Calculated properties

the electron-induced loss of a singly charged bromine cation from gas-phase SbClBr leaving neutral SbCl and 2 free electrons was studied in PBE0-D3(BJ)//ωB97X-D3(BJ) (remark: not checked against measurements), where its reaction threshold energy from thermochemistry at 0 K equals 14.50 eV.